rutile MgF2 (P42/mnm), Ta on Mg's site; r2SCAN (remark: the spin is unsure); local moment on the Ta atom (charge 0, in its PAW sphere) 2.11 μB
GaAl7N8 (Cm), interstitial Ta, an ordered alloy; r2SCAN (remark: the spin is unsure; a lower state may be missing); local moment on the Ta atom (charge +1, in its PAW sphere) 1.15 μB; local moment on the Ta atom (charge 0, in its PAW sphere) 0.29 μB
zinc-blende CdS (F-43m), interstitial Ta; r2SCAN (remark: the spin is unsure; a lower state may be missing); local moment on the Ta atom (charge +1, in its PAW sphere) 1.20 μB
zinc blende AlP (F-43m), interstitial tantalum; r2SCAN (remark: the spin is unsure; a lower state may be missing); local moment on the Ta atom (charge +1, in its PAW sphere) 0.96 μB; local moment on the Ta atom (charge 0, in its PAW sphere) 0.48 μB